Simulation summary

| Compound | Symmetry | Case | Functional | Result |
|---|---|---|---|---|
| half-Heusler NiSbTb (100) surface | - | Ni termination above TbSb and, on the other side, TbSb termination above Ni | r²SCAN | averaged surface energy E_surf 1.32 J/m2; mean tensile surface stress averaged over in-plane directions 0.1 N/m |
| hexagonal ordered WSe0.5S1.5 (0001) surface | P-6m2, No. 187 | S termination above W, S and Se, from the bulk band edges | HSE | ionization potential (IP) 5.42 eV |